Computed values

Q: What does HSE06 give for Rb2Tm2ZrS6 (space group C2/m) (remark: 4f levels left out)?
A: The computed bandgap is 2.77 eV.

Q: What does HSE06 give for F1 Fr4 H3 (space group Pm-3m, #221)?
A: The computed bandgap is 2.67 eV.

Task: estimate the HSE06 result for Fe4 Mg1 O16 P4 (space group P-1, #2).
Answer: computed bandgap 1.82 eV

Task: estimate the HSE06 result for RbTlCoO3 (space group P-1).
Answer: computed bandgap 1.43 eV

Q: What does HSE06 give for K1 Nb1 P1 Se5 (space group C2/m, #12)?
A: The computed bandgap is 1.29 eV.

Task: estimate the HSE06 result for Ba2Sn intermetallic (space group Fm-3m, #225).
Answer: computed bandgap 0.53 eV

Q: What does r²SCAN+rVV10 give for C11H12N4S2 (space group P-1)?
A: The computed bandgap is 2.11 eV.

Q: What does r²SCAN+U give for BaInVF6 (barium indium vanadium fluoride) (space group P3m1, #156)?
A: The computed bandgap is 1.75 eV.